Calculated properties

Bi2 Po2 S1, 2D sheet; r²SCAN+D4; formation energy from the elements -0.23 eV/atom
As1 Ba4 P1 Sb2 Sn2 (P-1), 2 + 2 superlattice; DFT (PBEsol); formation energy from the elements -0.83 eV/atom
Cd1 Co2 Cu1 Fe2 Ga1 Ni1 (Pmm2), 1 + 1 superlattice; MGGAC; net magnetic moment μ 1.17 Bohr magnetons per atom
Ag1 Li1 Mg1 Y1 (Pmm2), 4 + 4 superlattice; DFT (r2SCAN); formation energy from the elements -0.11 eV/atom
DyCo2BC (I4mm); DFT (r2SCAN); net magnetic moment μ 0.97 Bohr magnetons per atom
Ti6CN2 (P-31m); DFT (PBEsol); density of states N(E) averaged over approximately E_F ± 0.4 eV 0.844 states/eV per atom; electron spin polarization in an energy window around E_F -0.92 %; highest zone-center phonon frequency of the computed cell 667.2 cm-1; largest atomic spin magnetic moment 0.053 μB
TiCu2 (P6/mmm); PBEsol+SOC; calculated energy band gap 0.00 eV
La2S3 (P21/m); DFT (PBEsol); optical transition energy (median) 5.104 eV
Fe3Pt4Ni (I4/mmm); DFT (PBEsol); density of states N(E) averaged over approximately E_F ± 0.4 eV 0.907 states/eV per atom; electron spin polarization in an energy window around E_F -34.67 %; largest atomic spin magnetic moment 3.065 μB; E_MCA (positive: easy axis, negative: easy plane) 0.989 meV/atom; MAE density (easy axis if positive) 11.93 MJ/m³; orbital moment m_orb of the most strongly magnetic element 0.073 μB
At4 Ba1 Sr1 (P-3m1), 1 + 1 superlattice; PET-MAD-S 1.6+D3(BJ) (machine-learned potential); polycrystalline shear modulus in the Voigt-Reuss-Hill approximation 4.71 GPa; aggregate Young's modulus Y (VRH) 12.35 GPa; elastic stiffness constant C11 17.41 GPa; elastic stiffness constant C12 6.27 GPa; elastic stiffness constant C13 8.71 GPa; elastic stiffness constant C33 15.69 GPa
Br4 Li2 Mn1 (Cmmm); EV93; largest atomic spin magnetic moment 4.447 μB; E_MCA (positive: easy axis, negative: easy plane) -0.006 meV/atom; MAE density (easy axis if positive) -0.045 MJ/m³; orbital moment m_orb of the most strongly magnetic element 0.008 μB
Na1 Se2 Tb1 (R-3m); TASK; net magnetic moment μ 1.50 Bohr magnetons per atom
Bi2 Cd2 K1 Na1 (P-3m1); DFT (r2SCAN); V/N 31.5 Å³/atom
HoCsSe2 (R-3m); hybrid DFT (HSE06); net magnetic moment μ 1.00 Bohr magnetons per atom
Mg2PdAl (P63/mmc); DFT (r2SCAN); unit-cell parameter a 4.395 Å; lattice parameter c 8.602 Å; mass density 4.200 g/cm^3; mean NN distance 2.694 Å; mean bond length at the Pd site for 11-fold coordination 2.805 Å
Ag1 Al2 Cu1 O4 (R-3m), 1 + 1 superlattice; SCAN+rVV10; electron band mass 0.77 mₑ
Bi1 Ta1 Ti1 (P4/nmm); SevenNet-0 (machine-learned potential); formation energy from the elements 0.09 eV/atom
Mg1 P2 Pb1 (I-42d); DFT (r2SCAN); formation energy from the elements -0.22 eV/atom
Co1 Ni1 Pt1 Si3 (R3m); PET-OMat-S (machine-learned potential); formation energy from the elements -0.36 eV/atom
Cu2 Hg1 S2 Sb1 Se2 (Fmm2), 1 + 1 superlattice; DFT (r2SCAN) (remark: doubtful: the average over energy may be far from the value at the Fermi level itself, and can even change the other way); density of states N(E) averaged over approximately E_F ± 0.4 eV 0.317 states/eV per atom
As1 Mo1 P1 (Pmc21), 1 + 1 superlattice; r²SCAN+D3(BJ); density of states N(E) averaged over approximately E_F ± 0.4 eV 0.195 states/eV per atom
Co1 Pd6 Zn1 (P-6m2), 1 + 1 superlattice; SevenNet-l3i5 (machine-learned potential); Debye temperature (elastic) 259.3 K
PbAt2, sheet, two layers, parallel, At over Pb; HISS+SOC; calculated minimum direct band gap 1.179 eV
Cs1 K1 N4 Nb2 (F-43m); hybrid DFT (HSE06); electron band mass 0.36 mₑ
As4 Ba2 Cr1 Ni2 W1 (C222), 1 + 1 superlattice; PBEsol+DMFT; largest persistent d-electron local moment in the paramagnet 3.556 μB; instantaneous d-shell moment (maximum over sites) 3.778 μB
Au1 Pb2 Sr1 (Cmcm); DFT (r2SCAN); V/N 30.7 Å³/atom
Cu3 Sn1 (I4/mmm); DFT-LDA; density of states N(E) averaged over approximately E_F ± 0.4 eV 0.264 states/eV per atom
Co3 Fe3 Pd2 Pt2 (Pmm2), 1 + 1 superlattice; hybrid DFT (HSE06); density of states N(E) averaged over approximately E_F ± 0.4 eV 0.379 states/eV per atom; electron spin polarization in an energy window around E_F -41.92 %; largest atomic spin magnetic moment 3.441 μB
Co1 Cr1 Fe1 Ru1 (I-4m2), 1 + 1 superlattice; OFR2 (remark: doubtful); net magnetic moment μ 0.06 Bohr magnetons per atom
Al2 Au2 Hf1 Ni2 Zr1 (P3m1), 1 + 1 superlattice; PET-OMat-S (machine-learned potential); K_0 140 GPa
C2 Cr1 Mo1 Nb1 Ta1 (P3m1), 2 + 2 superlattice; DFT (r2SCAN); mass density 9.831 g/cm^3; mean NN distance 2.098 Å; unit-cell parameter a 3.057 Å; lattice parameter c 18.61 Å; mean bond length at the Mo site for 3-fold coordination 2.114 Å; mean bond length at the Cr site for 3-fold coordination 2.010 Å
MgZnS2 (P3m1), 3 + 3 superlattice; DFT (r2SCAN); Debye temperature (elastic) 354.9 K